| Compound | Case | Method | Remark | log10 of the Cu(111)/SiO2 uptake rate ratio at 250 °C |
|---|---|---|---|---|
| bare Cu(111) surface relative to amorphous SiO2 with 4.1 OH nm⁻² | initial uptake of Hf(NO3)4 after the inhibitor butanethiol (100 Pa; a layer with a one-molecule gap in each cell wherever it stays), precursor at 10 Pa | transition-state theory on optB88-vdW//r2SCAN+rVV10 (no better than guessing on published processes) | r2SCAN+rVV10 missed its lab check on sticking probabilities; first steps on ideal surfaces, not a film's selectivity; one patch of a glass that a learned potential made; the slab has a lower form; this approach missed its lab check on selectivity; uptake on Cu(111) is rough | -12.8 |